According to PET-OMat-S (machine-learned potential), C2MgN4Zn (space group No. 24) has an incompressibility of 64 GPa.

According to WC, the (101) surface of Y3CuZn2 (space group P4/mmm) (13.2 Å film) (remark: doubtful: it includes the strain energy of another functional's geometry) has a γ_surf of 1.6 J m⁻².

According to MVS, an yttrium substitutional on barium in Ba2CuO3 (space group No. 71) (1 out of 10) (remark: doubtful: the average over energy may be far from the value at the Fermi level itself, and can even change the other way) has a density of states within about 0.4 eV of the Fermi energy of 0.177 states/eV per atom.

According to HSE06 hybrid DFT, a strontium substitutional on magnesium in H4Mg2Ru (space group No. 63) (1 out of 16) has a substitution energy of 0.4 eV.

At the DFT-LDA level, Cd substituting for Ag in AgCrP2S6 (space group P2/c) (1 in 4) (remark: not the ground state) shows a net magnetic moment of the simulation cell (spin only) of 11 μ_B and a maximum site-projected spin moment of 3.000 μ_B.

According to r2SCAN meta-GGA, Co2Rh7 (space group No. 162) (remark: not the ground state) has a lattice parameter along the a axis of 4.608 Å and a unit cell dimension c of 6.518 Å.

According to N12, a neutral Zn-on-Sb antisite in Zn2BiSbO6 (space group R-3) (40-atom cell, from the pure elements) has an E_f of 4.4 eV.

According to revTPSS, a hafnium substitutional on cobalt in CoSn2 (cobalt distannide) (space group No. 140) (1 out of 8) has a density of states within about 0.4 eV of the Fermi energy of 0.593 states/eV per atom.